Compound & System & Theory & Remark & E$_{B}$ of occupied level 31 (numbered from the HOMO, degenerate levels grouped) [eV] & E$_{B}$ of occupied level 32 (numbered from the HOMO, degenerate levels grouped) [eV] & E$_{B}$ of occupied level 33 (numbered from the HOMO, degenerate levels grouped) [eV] & E$_{B}$ of occupied level 34 (numbered from the HOMO, degenerate levels grouped) [eV] & E$_{B}$ of occupied level 35 (numbered from the HOMO, degenerate levels grouped) [eV] & E$_{B}$ of occupied level 36 (numbered from the HOMO, degenerate levels grouped) [eV] \\
\hline
gaseous Mn(iPr-amd)2 & name: bis(N,N'-diisopropylacetamidinato)manganese & G0W0@ωB97X-D3(BJ)//ωB97X-D3(BJ) & not checked against measurements & 18.5 & 19.8 & 22.0 & 23.1 & 23.1 & 24.6 \\